Computed values

| formula | symmetry | method | result |
|---|---|---|---|
| RbNa2In3Br6 | C2/m, No. 12 | r²SCAN+rVV10 shifted to the HSE06 gap | long-wavelength refractive index 2.00; high-frequency dielectric constant 4.00; index of refraction n for 589 nm light 2.10; long-wavelength refractive-index anisotropy 0.035; refractive-index anisotropy at 589 nm 0.041; Abbe value 13 |
| Mn(PO4)F | P21/c, No. 14 | r²SCAN+U shifted to the HSE06 gap | long-wavelength refractive index 2.07; high-frequency dielectric constant 4.28; index of refraction n for 589 nm light 2.23; long-wavelength refractive-index anisotropy 0.094; refractive-index anisotropy at 589 nm 0.133; threshold energy for direct absorption of 1 per micrometer 2.54 eV |
| NaGaSn2Cl6 | R3 | r²SCAN+rVV10 shifted to the HSE06 gap | long-wavelength refractive index 2.00; high-frequency dielectric constant 4.01; index of refraction n for 589 nm light 2.08; long-wavelength refractive-index anisotropy 0.027; refractive-index anisotropy at 589 nm 0.030; Abbe value 17 |
| LiSbAt4 | C2/m, No. 12 | r²SCAN shifted to the HSE06 gap + SOC | long-wavelength refractive index 3.35; high-frequency dielectric constant 11.2; index of refraction n for 589 nm light 3.63; long-wavelength refractive-index anisotropy 0.410; refractive-index anisotropy at 589 nm 0.955; threshold energy for direct absorption of 1 per micrometer 0.92 eV |
| Fr2KCeF6 | Fm-3m, No. 225 | r²SCAN+U shifted to the HSE06 gap | long-wavelength refractive index 1.51; high-frequency dielectric constant 2.29; index of refraction n for 589 nm light 1.52; Abbe value 75; threshold energy for direct absorption of 1 per micrometer 5.20 eV; calculated onset–gap separation (E_onset − E_gap) 1.80 eV |
| CsGdTe4 | P4/nbm, No. 125 | r²SCAN+rVV10 shifted to the HSE06 gap | long-wavelength refractive index 3.00; high-frequency dielectric constant 9.02; index of refraction n for 589 nm light 3.86; long-wavelength refractive-index anisotropy 0.845; refractive-index anisotropy at 589 nm 1.798; threshold energy for direct absorption of 1 per micrometer 1.73 eV |
| V3SBr6Cl | Cm, No. 8 | r²SCAN+U+rVV10 shifted to the HSE06 gap | long-wavelength refractive index 2.25; high-frequency dielectric constant 5.06; index of refraction n for 589 nm light 2.57; long-wavelength refractive-index anisotropy 0.253; refractive-index anisotropy at 589 nm 0.562; threshold energy for direct absorption of 1 per micrometer 2.17 eV |
| ZnV2O(PO4)2 | Pnma, No. 62 | r²SCAN+U shifted to the HSE06 gap | long-wavelength refractive index 1.85; high-frequency dielectric constant 3.43; index of refraction n for 589 nm light 1.92; long-wavelength refractive-index anisotropy 0.092; refractive-index anisotropy at 589 nm 0.131; threshold energy for direct absorption of 1 per micrometer 2.66 eV |
| Na2HgZnF8 | P-1 | r²SCAN shifted to the HSE06 gap | long-wavelength refractive index 1.84; high-frequency dielectric constant 3.40; index of refraction n for 589 nm light 2.19; long-wavelength refractive-index anisotropy 0.666; refractive-index anisotropy at 589 nm 1.425; threshold energy for direct absorption of 1 per micrometer 1.56 eV |
| Rb2AuBr5 | I4mm, No. 107 | r²SCAN+rVV10 shifted to the HSE06 gap | long-wavelength refractive index 2.55; high-frequency dielectric constant 6.52; long-wavelength refractive-index anisotropy 1.021; refractive-index anisotropy at 589 nm 0.573; threshold energy for direct absorption of 1 per micrometer 1.53 eV; calculated onset–gap separation (E_onset − E_gap) 0.03 eV |
| Sn4GeTe5 | I4 | r²SCAN shifted to the HSE06 gap + SOC | long-wavelength refractive index 6.88; high-frequency dielectric constant 47.4; index of refraction n for 589 nm light 3.56; long-wavelength refractive-index anisotropy 1.125; refractive-index anisotropy at 589 nm 1.957; threshold energy for direct absorption of 1 per micrometer 0.40 eV |
| K2ZnSnSe4 | I-42m | r²SCAN+rVV10 shifted to the HSE06 gap | long-wavelength refractive index 2.38; high-frequency dielectric constant 5.64; index of refraction n for 589 nm light 2.55; long-wavelength refractive-index anisotropy 0.256; refractive-index anisotropy at 589 nm 0.315; Abbe value 8.6 |